First-principles data

C$_{2}$SiTi$_{3}$ [P6$_{3}$/mmc], platinum diffusing by the vacancy mechanism, on Si's site, paired with a vacancy of Si / RPBE on r2SCAN geometries (remark: the same calculation in r2SCAN missed its lab check) / diffusion activation energy at constant vacancy concentration 0.63 eV